We ran r²SCAN+rVV10 on a short-circuited MIM structure (insulator: wurtzite AlN(0001), electrodes: WSi$_{2}$(110)) (8 cation planes thick, tetragonal WSi2 strained to fit the film, abrupt single-domain model, polarized from bottom to top, with one N vacancy in the outermost layer at the bottom interface, one per 75 Å², neutral cell) (remark: not checked against measurements; an electrode reconstructed) and found that its minimum vacancy–silicon separation after structural relaxation is 1.37 Å, its minimum vacancy–nitrogen separation after structural relaxation is 2.78 Å and its minimum vacancy–aluminum separation after structural relaxation is 1.89 Å.